Calculated properties

| Formula | Case | Functional | Remark | H3O kinetic energy perpendicular to the surface at 6.65 fs [eV] | H3O kinetic energy perpendicular to the surface at 13.52 fs [eV] | H3O kinetic energy perpendicular to the surface at 20.25 fs [eV] | H3O kinetic energy perpendicular to the surface at 26.98 fs [eV] | H3O kinetic energy perpendicular to the surface at 34.29 fs [eV] | H3O kinetic energy perpendicular to the surface at 41.39 fs [eV] |
|---|---|---|---|---|---|---|---|---|---|
| initially bare amorphous HfO2, then modified (added HBr: 10.0 per nm²) | recoil ejection of H3O from the surface, kick along the outward normal to the group H3O as a whole, which has no covalent bonds to the surface and whose O lies 1.36 Å below the highest atom, 1.19 nm² cell at 0 K, one trajectory after a recoil of 6.074 eV | r2SCAN molecular dynamics | a learned potential made the glass | 5.89 | 5.53 | 5.23 | 4.95 | 4.57 | 4.14 |